Simulation summary

TaMo<sub>2</sub>S<sub>3</sub>Se<sub>3</sub> in Cm
functional: r2SCAN+rVV10
⟨d<sub>NN</sub>⟩ (Mo site, 6-fold coordination): 2.525 Å